{"compound": "ordered Mg0.125Zn0.875Se", "space_group": "No. 216", "system": "Si_{i} defect, alloy with an ordered atomic arrangement", "method": "r2SCAN meta-GGA", "remark": "the guest may have taken a host atom's site", "Bader charge of the Si atom (defect charge +4) [e]": 2.13}